With r2SCAN, we obtain for interstitial He in YZrSi2 in P21/m a He binding energy (one added atom) of -2.16 eV, an excess volume of the cell with one added He atom over the pristine cell of 4.5 Å3 and a net cell magnetic moment change ΔM for one added He atom of 0.00 μ_B.

Calculations on interstitial He in ZrCuSi2 in P4/nmm with r2SCAN yield a He binding energy (one added atom) of -2.98 eV, an excess volume of the cell with one added He atom over the pristine cell of 7.9 Å3 and a net cell magnetic moment change ΔM for one added He atom of 0.00 μ_B.

Calculations on interstitial He in Ti2GaN MAX phase with r2SCAN yield a He binding energy (one added atom) of -2.68 eV, an excess volume of the cell with one added He atom over the pristine cell of 5.7 Å3 and a net cell magnetic moment change ΔM for one added He atom of 0.00 μ_B.

Calculations on interstitial He in Zr4Al3 in P6/mmm with r2SCAN yield a He binding energy (one added atom) of -2.69 eV, an excess volume of the cell with one added He atom over the pristine cell of 5.7 Å3 and a net cell magnetic moment change ΔM for one added He atom of 0.06 μ_B.

Calculations on interstitial He in hexagonal Ti5Nb5Ge6 in P-6 with r2SCAN yield a He binding energy (one added atom) of -1.71 eV, an excess volume of the cell with one added He atom over the pristine cell of 4.3 Å3 and a net cell magnetic moment change ΔM for one added He atom of 2.43 μ_B.

With r2SCAN, we obtain for interstitial He in rhombohedral Zr3Al3C5 in R3m a He binding energy (one added atom) of -2.26 eV, an excess volume of the cell with one added He atom over the pristine cell of 3.5 Å3 and a net cell magnetic moment change ΔM for one added He atom of 0.00 μ_B.

With PBEsol, we obtain for interstitial He in tetragonal TiNb4Sn2Si in I4/mcm a He binding energy (one added atom) of -2.72 eV, an excess volume of the cell with one added He atom over the pristine cell of 5.6 Å3 and a net cell magnetic moment change ΔM for one added He atom of 0.00 μ_B.

Calculations on interstitial He in Ti3Nb7Ge6 in P-62m with r2SCAN yield a He binding energy (one added atom) of -1.64 eV, an excess volume of the cell with one added He atom over the pristine cell of 3.3 Å3 and a net cell magnetic moment change ΔM for one added He atom of -0.45 μ_B.

Calculations on interstitial He in rhombohedral NiCu3Al7 in R3m with r2SCAN yield a He binding energy (one added atom) of -1.46 eV, an excess volume of the cell with one added He atom over the pristine cell of 4.5 Å3 and a net cell magnetic moment change ΔM for one added He atom of 0.00 μ_B.

With r2SCAN, we obtain for interstitial He in V3W2Si3 in P63/mcm a He binding energy (one added atom) of -2.23 eV, an excess volume of the cell with one added He atom over the pristine cell of 3.1 Å3 and a net cell magnetic moment change ΔM for one added He atom of 2.5 μ_B.

Calculations on interstitial He in orthorhombic CeTaC2 in Pnma with PBEsol yield a He binding energy (one added atom) of -2.24 eV, an excess volume of the cell with one added He atom over the pristine cell of 5.3 Å3 and a net cell magnetic moment change ΔM for one added He atom of 0.00 μ_B.

With r2SCAN, we obtain for interstitial He in orthorhombic YNiSi in Pnma a He binding energy (one added atom) of -1.96 eV, an excess volume of the cell with one added He atom over the pristine cell of 6.3 Å3 and a net cell magnetic moment change ΔM for one added He atom of 0.00 μ_B.

Calculations on interstitial He in tetragonal La3Ni4Si4 in I4/mmm with r2SCAN yield a He binding energy (one added atom) of -0.73 eV, an excess volume of the cell with one added He atom over the pristine cell of 17.6 Å3 and a net cell magnetic moment change ΔM for one added He atom of 0.00 μ_B.

With r2SCAN, we obtain for interstitial He in triclinic Zr2Ti5N8 in P-1 a He binding energy (one added atom) of -0.89 eV, an excess volume of the cell with one added He atom over the pristine cell of 1.9 Å3 and a net cell magnetic moment change ΔM for one added He atom of 0.00 μ_B.

With r2SCAN, we obtain for interstitial He in rhombohedral Ti5Ga2C4 in R-3m a He binding energy (one added atom) of -1.29 eV, an excess volume of the cell with one added He atom over the pristine cell of 1.6 Å3 and a net cell magnetic moment change ΔM for one added He atom of 0.00 μ_B.

With r2SCAN, we obtain for interstitial He in cubic Nb4Ni7Al4 in P-43m a He binding energy (one added atom) of -2.07 eV, an excess volume of the cell with one added He atom over the pristine cell of 3.9 Å3 and a net cell magnetic moment change ΔM for one added He atom of 0.00 μ_B.

With r2SCAN, we obtain for interstitial He in orthorhombic PtAl3 in Pnma a He binding energy (one added atom) of -1.98 eV, an excess volume of the cell with one added He atom over the pristine cell of 4.0 Å3 and a net cell magnetic moment change ΔM for one added He atom of 0.00 μ_B.

With r2SCAN, we obtain for interstitial He in LaTaC2 in C2/m a He binding energy (one added atom) of -1.45 eV, an excess volume of the cell with one added He atom over the pristine cell of 6.7 Å3 and a net cell magnetic moment change ΔM for one added He atom of 0.00 μ_B.

Calculations on interstitial He in orthorhombic YZrNi2 in Pmn21 with r2SCAN yield a He binding energy (one added atom) of -1.91 eV, an excess volume of the cell with one added He atom over the pristine cell of 4.9 Å3 and a net cell magnetic moment change ΔM for one added He atom of 0.00 μ_B.

Calculations on interstitial He in cubic dititanium carbide in Fd-3m with r2SCAN yield a He binding energy (one added atom) of -2.21 eV, an excess volume of the cell with one added He atom over the pristine cell of 3.0 Å3 and a net cell magnetic moment change ΔM for one added He atom of 0.00 μ_B.

Calculations on interstitial He in hexagonal Y3Si5 in P-62m with r2SCAN yield a He binding energy (one added atom) of -1.19 eV, an excess volume of the cell with one added He atom over the pristine cell of 7.8 Å3 and a net cell magnetic moment change ΔM for one added He atom of 0.00 μ_B.

With r2SCAN, we obtain for interstitial He in orthorhombic ZrGeSi2 in Cmcm a He binding energy (one added atom) of -1.46 eV, an excess volume of the cell with one added He atom over the pristine cell of 4.6 Å3 and a net cell magnetic moment change ΔM for one added He atom of 0.00 μ_B.